{"formula": "YIn on c-BN(001)", "xc": "r2SCAN with HSE06 band edges", "remark": "this method failed its lab check", "n-type barrier height [eV]": 3.30, "p-type barrier height [eV]": 2.49}
{"formula": "interstitial H at the TiC(111)/4H-SiC(0001) interface", "case": "3.05×10¹⁴ per cm²", "xc": "HSE06", "remark": "a nearly equal site gives another shift; a lone dopant may differ; an idealized interface; the same calculation in r2SCAN failed its lab check on Si and Ge", "site energy of the impurity at an interstitial position inside 4H-SiC, measured from the main interface site [eV]": 2.90, "interstitial site energy at the interface, referenced to the main interface site [eV]": 0.00, "relative energy of an interstitial in the bulk of TiC (main interface site as zero) [eV]": 0.66}
{"formula": "film of WSi2 on Si(110), with interfacial La", "xc": "r²SCAN", "energy per unit interface area [J/m²]": 1.26}
{"formula": "PdCoO2(0001) grown on Rb2TeCl6(111)", "xc": "r2SCAN+rVV10", "remark": "this method failed a lab check: work of separation", "interfacial work of separation [J/m²]": 1.42}
{"formula": "Pt(110) grown on CuBr(110)", "xc": "r2SCAN+rVV10", "remark": "this method failed a lab check: work of separation", "interfacial work of separation [J/m²]": 1.53}
{"formula": "Pm-3m TmMg(110) on Fm-3m Mg2Sn(111)", "xc": "r2SCAN+rVV10 with HSE06 band edges", "remark": "this method failed a lab check: a barrier's change between two metals on one substrate; 4f levels left out", "n-type barrier height [eV]": -0.11, "p-type barrier height [eV]": 0.15}
{"formula": "Nb2O5(111) covered by Cr(110)", "xc": "r2SCAN+rVV10 with HSE06 band edges", "n-type barrier height [eV]": 0.38}
{"formula": "Ti2AlC(0001) grown on Hf3Ge(110)", "xc": "r2SCAN+rVV10", "interfacial work of separation [J/m²]": 3.85, "minimum distance across the interface d_min [Å]": 2.88, "Φ(Ti2AlC) − Φ(Hf3Ge) [eV]": 0.89}